low-density a-InGaZnO₄ model with ρ = 5.53 g·cm⁻³, O atom (bonded to 1 Ga and 3 Zn; 3.06 Å from the defect) at interstitial H (charge +1; as a hydroxyl; nearest metals In at 2.5 Å, Zn at 2.6 Å, Zn at 2.8 Å, Ga at 2.9 Å and Zn at 3.2 Å)
functional: r2SCAN
remark: not checked against measurements; a learned potential made the glass; without the cell's charged background, about 0.2 eV higher per unit of positive charge; with the core hole its sign may differ
initial-state O 1s binding-energy shift (relative to its element's mean in the defect-free film): 0.48 eV
initial-state O 1s binding-energy shift (relative to the same atom without the defect): 0.12 eV